## fcc nickel
r2SCAN meta-GGA results
total magnetic moment per atom: 0.72 μB per atom
measured: saturation moment per atom = 0.6 μB (bulk value)

## FeMn₄Ni₅ (P4/mmm)
DFT (PBE) results
total magnetic moment per atom: 2.12 μB per atom

## double perovskite La2CrFeO6 (R-3)
WC results
remark: not the ground state
total magnetic moment per atom: 0.76 μB per atom

## MnNi (P4/mmm), same cell size and shape as NiPt
DFT (PBEsol) results
total magnetic moment per atom: 2.10 μB per atom

## Al₃Mn (Pm3̄m)
r2SCAN meta-GGA results
total magnetic moment per atom: 0.84 μB per atom

## rock-salt CrN (Fm-3m)
PW91 results
remark: not the ground state
total magnetic moment per atom: 1.04 μB per atom

## VNbO4 (Cmmm), spins alternating (010) planes
PBE+U results
total magnetic moment per atom: 0.00 μB per atom

## Co₂F₆Pd (Cmce)
PBE+U results
total magnetic moment per atom: 0.00 μB per atom

## rutile cobalt(II) fluoride, under biaxial strain of -0.8% in the (001) plane
HSE03 results
total magnetic moment per atom: 1.00 μB per atom

## MnNi₂Si (P4/mmm)
DFT (PBEsol) results
total magnetic moment per atom: 0.96 μB per atom

## CuAu-I-type MnPt
WC results
total magnetic moment per atom: 0.00 μB per atom

## V3Fe3Co2 (P-4m2), +1% biaxial strain in the (001) plane, other dimensions held
DFT-LDA results
total magnetic moment per atom: 0.97 μB per atom

## cobalt chloride (P3̄m1), same cell size and shape as CoBr₂
LDA (VWN) results
total magnetic moment per atom: 1.00 μB per atom

## IrMgO₆Sr₂ (Fm3̄m)
r2SCAN meta-GGA results
remark: not the ground state
total magnetic moment per atom: 0.30 μB per atom

## Mo₃S₅Se₃Ta (P3m1), under biaxial strain of +3% in the (0001) plane
DFT-LDA results
total magnetic moment per atom: 0.00 μB per atom

## CoPtAl2 (P4/mmm), +1% biaxial strain in the (001) plane
RPBE results
total magnetic moment per atom: 0.19 μB per atom

## AsMn₂PS₆, 2D sheet, +1.5% in-plane biaxial strain
r2SCAN meta-GGA results
total magnetic moment per atom: 0.80 μB per atom

## magnetite (iron(II,III) oxide), at 4 GPa
DFT (PBEsol) results
total magnetic moment per atom: 0.57 μB per atom
measured: Fe3O4 (magnetite, Fd-3m) at ambient pressure: saturation moment per atom = 0.586 μB (0 K)

## HfO₄V (Cmmm)
WC results
total magnetic moment per atom: 0.17 μB per atom

## Ni₃Te₈V, 2D sheet, +0.75% in-plane biaxial strain
DFT (PBEsol) results
total magnetic moment per atom: 0.10 μB per atom

## RuRhNiAl (F-43m)
DFT (PBE) results
total magnetic moment per atom: 0.39 μB per atom

## AgRu (Cmmm), at 3 GPa
DFT (PBE) results
remark: doubtful
total magnetic moment per atom: 0.27 μB per atom

## AsMnNa (P4/nmm), [110], [001] shear strain component = +6.75%
DFT (PBEsol) results
total magnetic moment per atom: 0.00 μB per atom

## NbO₈Ti₃ (C2/m), under biaxial strain of +2.4% in the (001) plane
DFT (PBE) results
total magnetic moment per atom: 0.07 μB per atom